MgSbAs [No. 33]
functional: r²SCAN
cell volume per atom: 31.0 Å³ per atom

SrC2 [No. 12], in the CaC2 lattice
functional: HSEsol
theoretical VBM–CBM gap: 3.09 eV

AgBSe2 [No. 12]
functional: r2SCAN+SOC
remark: doubtful: it includes the strain energy of another functional's geometry
enthalpy of formation: -0.12 eV/atom

MgSnO3 [Cmcm]
functional: PET-OMAD-S (machine-learned potential)
cell volume per atom: 10.9 Å³ per atom